one Ru adatom at the A step of Au(111), the step with a square microfacet by transition-state theory on r2SCAN+rVV10 (remark: this method missed its lab check on barriers; the adatom is metastable, as it's lower once it enters or rearranges the surface; the prefactor is assumed, and may be tenfold off; only a scale, as the barrier is under 3 kT) → per-path rate constant for interlayer exchange down the step at 25 °C 1.5e+12 s⁻¹, per-path rate constant for interlayer exchange down the step at 100 °C 1.6e+12 s⁻¹, per-path rate constant for interlayer exchange down the step at 250 °C 1.8e+12 s⁻¹, per-path rate constant for interlayer exchange down the step at 400 °C 1.9e+12 s⁻¹
one Sb adatom at the A step of Pd(111), the step with a square microfacet by transition-state theory on PBEsol (remark: the same calculation in r2SCAN+rVV10 missed its lab check on barriers; the prefactor is assumed, and may be tenfold off; only a scale, as the barrier is under 3 kT) → per-path rate constant for interlayer exchange down the step at 400 °C 1.1e+11 s⁻¹
isolated Au adatom at a close-packed step edge of Ag(100) by transition-state theory on PBEsol with r2SCAN+rVV10's prefactor (remark: the same calculation in r2SCAN+rVV10 missed its lab check on barriers; the prefactor is assumed, and may be tenfold off) → per-path rate constant for interlayer exchange down the step at 25 °C 670 s⁻¹, per-path rate constant for interlayer exchange down the step at 100 °C 53000 s⁻¹, per-path rate constant for interlayer exchange down the step at 250 °C 7.9e+06 s⁻¹, per-path rate constant for interlayer exchange down the step at 400 °C 1.3e+08 s⁻¹
single Al adatom at an A-type step on Al(111) with 50% Mg in the edge row, at every other site by transition-state theory on RPBE with r2SCAN+rVV10's prefactor (remark: the same calculation in r2SCAN+rVV10 missed its lab check on barriers; the adatom is metastable, as it's lower once it enters or rearranges the surface; the added element's arrangement is assumed; the prefactor is assumed, and may be tenfold off) → per-path rate constant for interlayer exchange down the step at 25 °C 4.7e+10 s⁻¹, per-path rate constant for interlayer exchange down the step at 100 °C 1.1e+11 s⁻¹
a single Zn adatom at a close-packed step of fcc Co(100) by transition-state theory on RPBE (remark: the same calculation in r2SCAN+rVV10 missed its lab check on barriers; the prefactor is assumed, and may be tenfold off) → per-path rate constant for interlayer exchange down the step at 25 °C 0.0035 s⁻¹, per-path rate constant for interlayer exchange down the step at 100 °C 3.6 s⁻¹, per-path rate constant for interlayer exchange down the step at 250 °C 9700 s⁻¹, per-path rate constant for interlayer exchange down the step at 400 °C 770000 s⁻¹